Computed values

DFT-r2SCAN predicts that an O atom (bonded to 1 In, 1 Ga and 1 Zn; 2.43 Å from the defect) at an O vacancy (charge 0; the missing O was bonded to 2 In and 2 Zn; nearest metals In at 1.7 Å, Zn at 1.8 Å, In at 2.4 Å, Ga at 3.0 Å and Zn at 3.5 Å) in a-InGaZnO4 (remark: such values missed their lab check; a learned potential made the glass; includes a lasting rearrangement of the glass) has a NQCC C_Q for ¹⁷O of 4.95 MHz and an EFG asymmetry parameter η of 0.37.

transition-state theory on rev-vdW-DF2//r2SCAN+rVV10 predicts that Mo(CO)6 adsorbed on a full inhibitor layer of benzaldehyde (bound by benzaldehyde → C7H5O* + ½ H2; 2.0 per nm²) on clean W(110) surface (1.48 nm² supercell, gas pressure 10 Pa) (remark: not checked against measurements; with estimated vibrations) has a log₁₀ of the equilibrium fractional surface coverage of the undissociated molecule at 250 °C, reactions excluded of -11.5.

DFT-HSE06 gives wurtzite Ga0.75Sc0.25N containing 16.7 at.% gadolinium relative to total cations (single-domain, fully relaxed Ga28Sc12Gd8N48 supercell, one special quasi-random structure) (remark: the same calculation in r2SCAN+rVV10 missed its lab check) a d33 piezoelectric coefficient of 19.2 pm/V, a d31 piezoelectric coefficient of -7.5 pm/V, a d15 piezoelectric coefficient of -3.7 pm/V and an effective thin-film piezoelectric constant d33,f, clamped in plane, along c of 10.26 pm/V.

DD-PBE0 on HSE06 geometries predicts that a carbon-on-oxygen substitution (C_O) in HfZrO4 (hafnium zirconate) in #7 (polar orthorhombic phase, Hf and Zr in alternate (001) planes, charge -1, spin 1/2, on the O site with 2 Hf and 2 Zr at a mean 2.19 Å, about C1 symmetry, nucleus: Zr with 6 O at 2.04 to 2.32 Å and 1 C at 2.19 Å, 2.19 Å from the atom with the most spin) (remark: this charge is never the stable one; the isotropic part lacks core polarization) has a ⁹¹Zr anisotropic hyperfine coupling constant b (A∥ = a + 2b) of -8.75 MHz.

DFT-PBEsol gives P21/c HfO2 (epitaxially strained to the (111) plane of the polar phase at 0% biaxial strain, in its own lowest-energy orientation) (remark: not checked against measurements; the monoclinic phase is strongly distorted) a theoretical band gap of 4.5 eV.

B2GP-PLYP-D3(BJ)//ωB97X-D3(BJ) predicts that gaseous Ir(Me-amd)(CO)2 (name: dicarbonyl(N,N'-dimethylacetamidinato)iridium) (remark: not checked against measurements) has a vertical ionisation energy (VIE) of 7.75 eV, an AIE of 7.51 eV, an EA_adiab of 0.14 eV and a vertical detachment energy (VDE) of the anion of 0.90 eV.

DFT-r2SCAN predicts that an aluminum-on-silicon substitution (Al_Si) in HfSiO4 (hafnium(IV) silicate) in #141 (charge state -1) (remark: such values missed their lab check) has an initial-state O 1s core-level binding-energy shift relative to the perfect crystal, averaged over 4 atoms 1.7 Å from the defect center of -1.10 eV, an initial-state O 1s core-level binding-energy shift relative to the perfect crystal, averaged over 4 atoms 3.3 Å from the defect center of -0.31 eV and an initial-state O 1s core-level binding-energy shift relative to the perfect crystal, averaged over 5 atoms 3.5 Å from the defect center of -0.28 eV.

r2SCAN+rVV10 gives C2H6 adsorbed on Si(110), with one H on each top Si atom (coverage 0.80 per nm², intact) a surface preparation energy (distortion to the adsorption geometry) of 0.00 eV, an E(adsorbate in adsorbed geometry) − E(relaxed free adsorbate) of 0.00 eV, an interaction energy between the distorted adsorbate and distorted surface of -0.17 eV and a nonlocal dispersion contribution to the adsorption energy of -0.12 eV.

B2GP-PLYP-D3(BJ)//ωB97X-D3(BJ) gives the gas-phase dissociative ionization e⁻ + IrF3Cl → IrF3 + Cl⁺ + 2 e⁻ (remark: not checked against measurements) a thermochemical onset at 0 K of 15.77 eV.

r2SCAN+rVV10//rev-vdW-DF2 predicts that CH3CHC(C)O* + O* → CH2CHC(C)O* + OH* on Mo(321) (remark: the same calculation in rev-vdW-DF2 missed its lab check) has an activation barrier with respect to the separately adsorbed reactants of 1.51 eV.

ωB97M-V/SMD//B3LYP-D4 gives the splitting by Cl⁻, with water as the solvent, of the Ti–N bond in the Ti(OH)3-NHTi(OH)3 cluster used to model the oxidised surface of a nitride of titanium (extra explicit waters: 3, etchant: 1 M, path: new group binds to the metal first) (remark: this method missed its lab check; the change with temperature is unreliable; a lower path may exist; the metal has fewer neighbors than in many solids, so may react far more easily than its film; the metal may hold too few waters; ωB97M-V's barriers on metals are below measured ones; forms with a further bridge, which can be much lower, were left out) an activation free energy at 80 °C (largest rise from the reactants or any earlier minimum) of 114.5 kJ/mol and a log10(k_Eyring/s⁻¹) per bond at 80 °C with 1 mol/L etchant of -4.1.

DFT-r2SCAN gives an O atom (bonded to 1 In, 1 Ga and 2 Zn; 2.98 Å from the defect) at interstitial H (charge +1; as a hydroxyl; nearest metals Zn at 2.4 Å, Zn at 2.4 Å, In at 2.7 Å, In at 2.8 Å and In at 2.8 Å) in amorphous multicomponent oxide with In, Ga and Zn cations in a mole ratio of 2:1:3 (remark: not checked against measurements; a learned potential made the glass; without the cell's charged background, about 0.2 eV higher per unit of positive charge; with the core hole its sign may differ) a ΔE_B(O 1s, initial state) with respect to the pristine-film O average of 1.05 eV and a change in the atom's initial-state O 1s binding energy on introducing the defect of 0.84 eV.

DFT-r2SCAN predicts that an O atom (bonded to 2 In and 1 Zn at 1.92 to 2.13 Å) in amorphous multicomponent oxide with In, Ga and Zn cations in a mole ratio of 3:1:2 (pristine, quenched model 2) (remark: such values missed their lab check; a learned potential made the glass; the sign means little, as η is near 1) has a NQCC C_Q for ¹⁷O of 5.39 MHz and an EFG asymmetry parameter η of 0.91.

DFT-HSE06 predicts that a Si atom (bonded to 1 O at 1.64 Å and 3 Si at 2.33 to 2.36 Å; 1.1 Å into the Si from the interface) in a stack of (110) silicon with a nitrided SiO2 dielectric (remark: one small model of the interface) has a ground-state intrinsic atomic orbital (IAO) charge on the silicon atom of 0.53 e.

r2SCAN+rVV10 predicts that Y adatom on a free-standing 1H-MoS2 monolayer containing a single top-layer S vacancy (at the first-order saddle point of the penetration path) has a z coordinate relative to the sheet's mid-plane of -0.65 angstrom, a Bader partial charge of yttrium of 1.60 e, a Hirshfeld spin moment of Y of 0.16 Bohr magnetons, a spin moment of the whole cell (N↑ − N↓) of 1 Bohr magnetons, a d_min(Y–S) of 2.41 angstrom and a d_min(Y–Mo) of 2.57 angstrom.

DD-PBE0 on HSE06 geometries gives a nitrogen–aluminum divacancy (v_N–v_Al) in wurtzite aluminium nitride in #186 (charge +3, spin 3/2, about Cs symmetry, nucleus: Al with 4 N at 1.87 to 1.89 Å, 1.89 Å from the atom with the most spin, mean of 2 alike, the higher in isotropic coupling's size of 2 such) (remark: a state with opposed spins is lower; the ground state is unsure; the isotropic part lacks core polarization) an isotropic hyperfine parameter a for ²⁷Al of -9.60 MHz and a ²⁷Al anisotropic hyperfine constant b (A∥ = a + 2b) of 0.30 MHz.

ωB97X-D3(BJ) predicts that gaseous HfCl3(OSiMe3)⁻ (doublet, anion of: trichloro(trimethylsiloxo)hafnium) has a stockholder (Hirshfeld) charge on Hf of 0.43 e, a minimum Hirshfeld charge on a single Cl atom of -0.36 e, a Hirshfeld charge of the most positive chlorine atom of -0.32 e, a Hirshfeld charge on the trimethylsiloxo ligand of -0.40 e, a Hirshfeld spin density on Hf of 0.85 and a Hirshfeld spin density on each chlorine atom of 0.04.

RPBE//rev-vdW-DF2 predicts that the reaction CH3NC(CH3)NCH* → CH3NC(CH3)NC* + H* on Co/Si-terminated CoSi(100) (remark: the saddle has no imaginary mode on a rigid slab; a much lower path may exist) has an activation barrier relative to the adsorbed reactant of 1.14 eV.

DFT-r2SCAN gives Ga-doped SiGe (F-43m, 6.25% of Si sites substituted, 1.5×10²¹ cm⁻³) (chemically ordered alloy, periodic neutral impurities, r2SCAN lattice of the undoped host) (remark: not checked against measurements) a mean lattice strain Δa/a on cell relaxation of 0.123 %, a dopant-induced linear strain normalized to dopant density of 0.84 Å³ and a theoretical E_g(strained) − E_g(unstrained) for the dopant-induced lattice strain alone of 0.006 eV.

r2SCAN+rVV10 predicts that polar orthorhombic (Pca21) HfO2 with Nb on 6.25% of the cation sites and N on 3.12% of the anion sites (stress-free, one quasi-random Hf30Nb2O62N2 cell) has a ⟨ε^S⟩, static relative permittivity of 22.3, an ε_aa(0) at fixed strain, a being the long axis of 19.3, a strain-clamped static dielectric constant ε_bb of 24.2 and a low-frequency dielectric constant along [001], the polar axis, at constant strain of 23.4.

r2SCAN+rVV10//rev-vdW-DF2 gives W17O47 in #10 (remark: open d shells are described poorly without a U; only collinear orders in a small cell were searched) a net moment m per formula unit of 1.85 Bohr magnetons and a maximum atomic magnetic moment μ_max of 0.41 Bohr magnetons.

PBEsol ΔSCF on r2SCAN+rVV10 geometries gives a surface Si atom (bonded to 3 Co and 3 Si, and to C of the adsorbate; level with the adsorbate-free surface's top heavy atom) beside reacted ZnMe2 (split into CH3Zn (on Co) and CH3 (on Si)) on uncovered (111) face of CoSi2 with a terminal silicon–cobalt–silicon trilayer (surface coverage 0.91 nm⁻²) (remark: its lab check passed, but had no case like this; other products may be lower) a Si 2p3/2 binding energy (referenced to the Fermi level, calibrated to one measured line) of 99.17 eV and a ΔBE(Si 2p3/2) vs. the substrate peak of -0.41 eV.

DFT-PBEsol gives Be-Sn co-doped wurtzite GaN with 12.5% Be and 12.5% Sn on the cation sites (fully relaxed, single Ga36Be6Sn6N48 SQS) (remark: the same calculation in HSE06 missed its lab check) a theoretical band gap (counting any defect levels) of 1.1 eV.

DFT-r2SCAN predicts that O_i defect in amorphous In-Ga-Zn oxide, cation ratio In:Ga:Zn = 1:3:2 (at a site where it rests at charge 0 as a peroxide ion, with O bonded to Zn at 2.06 Å, In at 2.16 Å, Zn at 2.17 Å, and O bonded to Zn at 1.94 Å, Zn at 1.99 Å, Fermi level at the conduction band minimum, against ½O2) (remark: a learned potential made the glass; not checked against measurements, and a related check on crystals missed; one site in one model) has an energy of formation for charge state 0 of 1.11 eV and an energy of formation for charge state -2 of -1.08 eV.

harmonic transition-state theory on optB88-vdW//rev-vdW-DF2 gives the reaction SiN(CH3)2* → N(CH3)2* + Si* on Si-terminated C54-TiSi2(111) (remark: the same calculation in rev-vdW-DF2 missed its lab check on barriers; the surface itself rearranges) a log10 of the forward rate coefficient in s⁻¹ at 200 °C of 8.1, a log10 of the forward rate coefficient in s⁻¹ at 300 °C of 8.8, a log10 of the forward rate coefficient in s⁻¹ at 400 °C of 9.3 and a log10 of the site-normalized backward rate constant in s⁻¹ at unit coverages, 300 °C of 8.5.

PBEsol on HSE06 geometries predicts that the model's 3 O atoms bonded to one Hf and one Si in the amorphous HfO2 in a stack of HfO2/SiO2 doped with Al on (001)-oriented Si (remark: atoms' shifts narrowly missed their lab check; one small model of the interface; includes this model's interface dipole) has a mean O 1s core-electron binding energy (CEBE) shift in the initial-state picture, relative to the mean CEBE inside the amorphous SiO2 atop the channel of 0.07 eV, a minimum initial-state ΔBE(O 1s) vs. the interior average of the amorphous SiO2 on top of the channel of -0.25 eV and a highest O 1s binding-energy shift in the initial-state approximation, referenced to the average inside the amorphous SiO2 on top of the channel of 0.39 eV.

optB88-vdW//r2SCAN+rVV10 predicts that the reaction O-H* + MoO2Cl2 → O-MoO2Cl* + HCl at a full inhibitor layer of (dimethylamino)trimethylsilane (bound by SiMe3(NMe2) + H* → SiC3H9* + C2H7N; 3.0 per nm²) on hydroxylated m-ZrO2(-111) with 4.5 bridging OH/nm² (in-plane cell area 1.33 nm²) (remark: not checked against measurements) has a reaction energy including product desorption, relative to the separated reactants of 0.44 eV.

DFT-r2SCAN predicts that tetragonal (P42/nmc) Hf0.5Zr0.5O2:Gd with Gd at a cation-site fraction of 6.25% and compensating V_O at an O-site fraction of 1.56% (epitaxial constraint: polar phase (001), biaxial strain -1%, orientation of lowest energy for this phase, 1 SQS, Hf15Zr15Gd2O63) (remark: the same calculation in r2SCAN+rVV10 missed its lab check; the tetragonal cell is distorted, and is tetragonal only on average) has an energy relative to the polar orthorhombic Pca2_1 film of 29.8 meV per formula unit.

transition-state theory with Eckart tunneling on ωB97M-V//ωB97X-D3(BJ) gives the reaction of RhCl(PF3)2 with SiH2Cl2 to form Rh(SiHCl2)(PF3)2 and HCl in the gas phase (remark: not checked against measurements; overstated, as the saddle lies below the reactants) a log10 of the per-collision reaction probability at 100 °C in the high-pressure limit of -5.2, a log10 of the per-collision reaction probability at 200 °C in the high-pressure limit of -5.3, a log10 of the per-collision reaction probability at 300 °C in the high-pressure limit of -5.3 and a log10 of the per-collision reaction probability at 400 °C in the high-pressure limit of -5.3.

DFT-HSE06 gives O vacancy with added H near the amorphous HfO2/amorphous In2O3 interface (distance from interface 1 into the amorphous HfO2: 0.0 Å) (remark: one site in one model; shallow levels aren't counted; the passivant doesn't stay bonded at the defect; includes a wider rearrangement of the stack; its depth differs with its charge) a stable defect charge from VBM to CBM of amorphous In2O3 of 3 e.

r2SCAN+rVV10 predicts that a self-standing TiO2(001) film of 2 cationic layers derived from the bulk brookite structure (indices in the a, b, c = 9.2, 5.4, 5.1 Å setting, adsorbate-free) (remark: not checked against measurements; the film left that phase as it relaxed, and what it became depends on the search; the k-mesh can miss a band edge) has an average ionization potential of the two surfaces of 8.69 eV, an EA (average of both surfaces) of 4.42 eV and a theoretical band gap (counting any surface states) of 4.3 eV.

transition-state theory on optB88-vdW//r2SCAN+rVV10 predicts that the reaction Hf(NMe2)4 → C8H23HfN4* + H* (by C-H scission; Hf(NMe2)4 = tetrakis(dimethylamido)hafnium) at a full inhibitor layer of trimethoxy(propyl)silane (bound by Si(nPr)(OMe)3 → SiC6H15O3* + ½ H2; 1.9 per nm²) on clean Ru(0001) surface (1.57 nm² supercell, gas pressure 10 Pa) (remark: not checked against measurements; with estimated vibrations) has an Arrhenius activation energy at 250 °C, relative to the adsorbed state of 1.30 eV, a lg(k/s⁻¹) for the reaction starting from the adsorbed state, 250 °C of -3.9, a log10 of the backward rate constant (s⁻¹) at 250 °C of 6.2 and a log10 of the reactive sticking coefficient at 250 °C of -14.8.